Calculations on the loss of H⁺ from the neutral complex [Zr(O2)(OH)2(H2O)2] to give [Zr(O2)(OH)3(H2O)]⁻ in water (ligand, in any protonation state: peroxide) with ωB97M-V/SMD//B3LYP-D4 with 12 explicit outer waters plus a DLPNO-CCSD(T) correction found without them (remark: the same calculation in ωB97M-V/SMD missed its lab check; the method's mean absolute error on like measurements is 1.9 log units) yield a −log₁₀ Ka (T = 25 °C) of 5.4.
With LC-ωPBE-D3(BJ)/SMD//B3LYP-D4 with no outer waters and a literature proton hydration energy, we obtain for [Sn(OH)(H2O)5]3+ = [Sn(OH)2(H2O)4]2+ + H+ (aqueous) (remark: the same calculation in ωB97M-V/SMD missed its lab check; the method's mean absolute error on like measurements is 4.1 log units) a −log₁₀ Ka (T = 25 °C) of -11.9.
Calculations on the reaction [Zn(C2H7O7P2)(H2O)4]⁺(aq) ⇌ [Zn(C2H6O7P2)(H2O)4](aq) + H⁺(aq) (ligand, in any protonation state: 1-hydroxyethane-1,1-diphosphonate) with r²SCAN-D4/SMD//B3LYP-D4 with 12 explicit outer waters (remark: the same calculation in ωB97M-V/SMD missed its lab check; the method's mean absolute error on like measurements is 2.6 log units) yield a −log₁₀ Ka (T = 25 °C) of 2.0.
Calculations on the ionization of aqueous HCN to CN⁻ and H⁺ (ligand, in any protonation state: cyanide) with LC-ωPBE-D3(BJ)/SMD//B3LYP-D4 with no outer waters and a literature proton hydration energy (remark: the same calculation in ωB97M-V/SMD missed its lab check; the method's mean absolute error on like measurements is 3.8 log units) yield a −log₁₀ Ka (T = 25 °C) of 13.8.
Calculations on the aqueous-phase reaction VO(O2)(OH)(H2O)3 → VO(O2)(OH)2⁻ + 2 H2O + H⁺ (ligand, in any protonation state: peroxide) with LC-ωPBE-D3(BJ)/SMD//B3LYP-D4 with no outer waters and a literature proton hydration energy (remark: the same calculation in ωB97M-V/SMD missed its lab check; the method's mean absolute error on like measurements is 4.1 log units) yield a −log₁₀ Ka (T = 25 °C) of -6.3.
Calculations on the aqueous equilibrium [SbCl(OH)2] + H2O ⇌ [SbCl(OH)3]⁻ + H⁺ with DLPNO-CCSD(T)/CBS//B3LYP-D4 plus ωB97M-V/SMD solvation with no outer waters and a literature proton hydration energy (remark: the same calculation in ωB97M-V/SMD missed its lab check; the method's mean absolute error on like measurements is 4.4 log units) yield a −log₁₀ Ka (T = 25 °C) of 6.9.
With ωB97M-V/C-PCM//B3LYP-D4 with no outer waters and a literature proton hydration energy, we obtain for the acid dissociation [Cu(C3H4N2)(H2O)5]²⁺ ⇌ [Cu(C3H4N2)(OH)(H2O)3]⁺ + H2O + H⁺ in water (ligand, in any protonation state: pyrazole) (remark: the same calculation in ωB97M-V/SMD missed its lab check) a −log₁₀ Ka (T = 25 °C) of 3.7.
With LC-ωPBE-D3(BJ)/SMD//B3LYP-D4 with no outer waters and a literature proton hydration energy, we obtain for the ionization of aqueous C2H4O3 to C2H3O3⁻ and H⁺ (ligand, in any protonation state: glycolate) (remark: the same calculation in ωB97M-V/SMD missed its lab check; the method's mean absolute error on like measurements is 3.8 log units) a −log₁₀ Ka (T = 25 °C) of 5.9.
With ωB97M-V/SMD//B3LYP-D4 with 12 explicit outer waters plus a DLPNO-CCSD(T) correction found without them, we obtain for the loss of H⁺ from the neutral complex [Cu(C2H4NO2)(H2O)] to give [Cu(C2H4NO2)(OH)]⁻ in water (ligand, in any protonation state: glycinate) (remark: the same calculation in ωB97M-V/SMD missed its lab check; the method's mean absolute error on like measurements is 1.9 log units) a −log₁₀ Ka (T = 25 °C) of 7.7.
Calculations on the aqueous equilibrium HI ⇌ I⁻ + H⁺ with ωB97M-V/C-PCM//B3LYP-D4 with no outer waters and a literature proton hydration energy (remark: the same calculation in ωB97M-V/SMD missed its lab check) yield a −log₁₀ Ka (T = 25 °C) of -11.7.
With r²SCAN-D4/SMD//B3LYP-D4 with 12 explicit outer waters, we obtain for the aqueous equilibrium [Ga(NH3)(H2O)5]³⁺ ⇌ [Ga(NH3)(OH)(H2O)4]²⁺ + H⁺ (remark: the same calculation in ωB97M-V/SMD missed its lab check; the method's mean absolute error on like measurements is 2.6 log units) a −log₁₀ Ka (T = 25 °C) of 1.4.
Calculations on C6H10N3O2⁺ = C6H9N3O2 + H⁺ in aqueous solution (ligand, in any protonation state: L-histidinate) with ωB97M-V/SMD//B3LYP-D4 with 12 explicit outer waters (remark: the method's mean absolute error on like measurements is 1.1 log units) yield a −log₁₀ Ka (T = 25 °C) of 6.4 and a standard Gibbs free energy change for the reaction at 25 °C of 36.6 kJ mol⁻¹.
Calculations on the ionization of the monoanion [Ge(C6H5O7)(OH)2(H2O)]⁻ to the dianion [Ge(C6H4O7)(OH)2(H2O)]²⁻ and H⁺ in aqueous media (ligand, in any protonation state: citrate) with ωB97M-V/C-PCM//B3LYP-D4 with no outer waters and a literature proton hydration energy (remark: the same calculation in ωB97M-V/SMD missed its lab check) yield a −log₁₀ Ka (T = 25 °C) of 6.6.
With PBE0-D3(BJ)/SMD//B3LYP-D4 with no outer waters and a literature proton hydration energy, we obtain for the acid–base equilibrium [Ru(NH3)5(H2O)]²⁺ ⇌ H⁺ + [Ru(NH3)5(OH)]⁺ in aqueous medium (remark: the same calculation in ωB97M-V/SMD missed its lab check; the method's mean absolute error on like measurements is 4.1 log units) a −log₁₀ Ka (T = 25 °C) of 16.8.
With PBE0-D3(BJ)/SMD//B3LYP-D4 with 12 explicit outer waters, we obtain for the loss of H⁺ from the neutral complex [TaO(OH)3(H2O)2] to give [TaO(OH)4(H2O)]⁻ in water (remark: the same calculation in ωB97M-V/SMD missed its lab check; the method's mean absolute error on like measurements is 2.2 log units) a −log₁₀ Ka (T = 25 °C) of 6.8.
Calculations on the reaction [Zn(OH)(H2O)5]⁺ ⇌ [Zn(OH)2(H2O)3] + H2O + H⁺ in aqueous solution with DLPNO-CCSD(T)/CBS//B3LYP-D4 plus ωB97M-V/SMD solvation with no outer waters and a literature proton hydration energy (remark: the same calculation in ωB97M-V/SMD missed its lab check; the method's mean absolute error on like measurements is 4.4 log units) yield a −log₁₀ Ka (T = 25 °C) of 7.7.